DFT results

r2SCAN+rVV10 run on H-covered AlN(000-1) surface, neutral Y atom on Al's site, top layer 75% H-covered, surface cell of 1.00 nm² (remark: this method missed its lab check) finished: segregation energy from the sixth atomic layer to the second atomic layer (negative if favourable) = -0.28 eV
r2SCAN+rVV10 run on (2×2) reconstruction of clean InAs(111)B, neutral Al atom on In's site, 1.92 nm² slab cell (remark: this method missed its lab check) finished: segregation energy from the sixth atomic layer to the second atomic layer (negative if favourable) = -0.07 eV, segregation energy from the sixth atomic layer to the fourth atomic layer (negative if favourable) = 0.09 eV
RPBE//r2SCAN+rVV10 run on H-covered AlN(000-1) surface, neutral Sc atom on Al's site, top layer 75% H-covered, surface cell of 1.00 nm² (remark: r2SCAN+rVV10 missed its lab check) finished: segregation energy from the sixth atomic layer to the second atomic layer (negative if favourable) = -0.03 eV, segregation energy from the sixth atomic layer to the fourth atomic layer (negative if favourable) = -0.17 eV